Simulation summary

We ran DFT (r2SCAN) on Si3Ge (P-4m2) with Bi on 0.521% of the Si sites (1.9×10²⁰ cm⁻³) (ordered alloy, periodic array of neutral dopants, site beside 2 Si and 2 Ge, at the undoped r2SCAN lattice, site symmetry mm2) (remark: not checked against measurements; another form is close in energy, and other methods may prefer it) and found that its average Bi nearest-neighbor distance is 2.651 Å, its shortest Bi nearest-neighbor distance is 2.632 Å, its maximum nearest-neighbour distance of Bi is 2.671 Å, its deviation of the bismuth position from the ideal site is 0.01 Å and its mean NN distance dNN of the replaced atom (undoped host) is 2.379 Å.